First-principles data

According to DFT (r2SCAN), Rh$_{5}$Pd (space group P4/mmm) has a bulk elastic modulus of 262 GPa. At the r²SCAN+rVV10 level, cubic cesium lead chloride shows a bulk elastic modulus of 27 GPa. In the lab, CsPbCl3 (Pm-3m) shows a bulk modulus of 20.5 GPa (cubic perovskite, single crystal, 323 K, adiabatic, Hill average from single-crystal elastic constants, ultrasonic pulse). According to DFT (r2SCAN), Y2CoAl4Si2 (space group I4/mmm) has a bulk elastic modulus of 102 GPa. At the DFT (r2SCAN) level, Mg$_{2}$Ru$_{2}$P (space group P4/mbm) shows a bulk elastic modulus of 143 GPa. According to DFT (r2SCAN), La6Sb4O12Se3 (space group Fd-3m) has a bulk elastic modulus of 89 GPa. At the DFT (r2SCAN) level, La$_{3}$FeZn (space group C2/m) shows a bulk elastic modulus of 32 GPa. According to DFT (r2SCAN), Mo$_{3}$NiRh$_{4}$ (space group I4/mmm) has a bulk elastic modulus of 281 GPa. At the DFT (r2SCAN) level, Ba$_{2}$RuZn$_{4}$ (space group I4/mmm) shows a bulk elastic modulus of 37 GPa.